First-principles data

Ba2CaSb2 (P2_1/c, monoclinic) by HSE06 → computed band gap 1.91 eV
SrBi2O4 (C2/m) by r2SCAN+rVV10 → elastic constant (C11) 52.0 GPa, elastic constant (C12) 17.6 GPa, elastic constant (C13) 15.2 GPa, elastic constant (C22) 135 GPa, elastic constant (C23) 19.0 GPa, elastic constant (C33) 40.8 GPa
CaMgZn11 (C2/m, monoclinic) by r²SCAN → mean Bader charge (Ca) 1.35 e, mean Bader charge (Mg) 1.53 e, mean Bader charge (Zn) -0.26 e
Y3CuIn5 (P-62m, hexagonal) by r²SCAN → unscreened plasma energy of free electrons 3.21 eV, least unscreened plasma energy over polarisations 2.54 eV, lowest plasmon 12.48 eV, sunlight absorbed by an opaque piece 44 %, daylight through a 10 nm film 23 %, width of hyperbolic range 0.00 eV
Tl2Cu2MnBr6 (C2/m, monoclinic) by r2SCAN+U+rVV10 → electrons per atom (filled shells, Tl 6s) 2.0, band centre from the valence band top (filled shells, Tl 6s) -4.63 eV, electrons per atom (filled shells, Tl 6p) 0.8, electrons per atom (filled shells, Cu 3d) 9.8, band centre from the valence band top (filled shells, Cu 3d) -1.12 eV, electrons per atom (filled shells, Mn 3d) 5.2
La3Ga4Al4 (Immm, orthorhombic) by r²SCAN → plasma frequency 2.87 eV, rms Fermi velocity 4.61 ×10⁵ m/s, resistivity times mean free path 28.9 ×10⁻¹⁶ Ω m², lowest plasma frequency 2.56 eV, highest plasma frequency 3.18 eV, resistivity times mean free path along best axis 22.5 ×10⁻¹⁶ Ω m²
HfNb4S8 (P63/mmc) by r²SCAN → computed band gap 0.06 eV
FrMnAtO6 (P312) by r2SCAN+SOC → magnetic anisotropy constant 0.18 MJ/m³, magnetic anisotropy energy 0.18 meV per magnetic atom
Na2PbSnS4 (Pmn2_1, orthorhombic), 119Sn nuclear gamma resonance (NGR) spectrum by r2SCAN+rVV10 → isomer shift against CaSnO3 or SnO2 (Sn) 1.31 mm/s, quadrupole splitting (Sn) -0.63 mm/s, field gradient Vzz (Sn) 7.19 ×10²¹ V/m², field gradient's asymmetry (Sn) 0.64
Ti2GeSi3 (Pmmn, orthorhombic) by r²SCAN → nearest neighbours (Ge–Si) 2.46 Å, nearest neighbours (Si–Si) 2.52 Å, nearest neighbours (Ti–Si) 2.59 Å, nearest neighbours (Ti–Ge) 2.61 Å
Sc3AgGa (Cmcm, orthorhombic) by r²SCAN → resistivity times mean free path along worst axis 33.4 ×10⁻¹⁶ Ω m², spin polarisation of current -6 %
TiPd3Pt4 (I4/mmm, tetragonal) by r²SCAN → plasma frequency 4.15 eV, rms Fermi velocity 3.03 ×10⁵ m/s, resistivity times mean free path 11.5 ×10⁻¹⁶ Ω m², lowest plasma frequency 2.66 eV, highest plasma frequency 4.72 eV, resistivity times mean free path along best axis 9.50 ×10⁻¹⁶ Ω m²
CeHf3O8 (P-1, triclinic) by r²SCAN → bulk modulus 130 GPa
C3H8Cl5N2NaO2Os (P-1, triclinic) by r2SCAN+rVV10 → hole mass (at 2° from [1−1−1]) 19 m_e
V3OF11 (P1, triclinic) by r2SCAN+U+rVV10 → volume 12.1 Å³/atom
Ba2Pd2Al (R-3m, rhombohedral) by r2SCAN+rVV10 → plasma frequency 3.65 eV, rms Fermi velocity 5.54 ×10⁵ m/s, resistivity times mean free path 22.3 ×10⁻¹⁶ Ω m², lowest plasma frequency 1.86 eV, highest plasma frequency 4.27 eV, resistivity times mean free path along best axis 16.9 ×10⁻¹⁶ Ω m²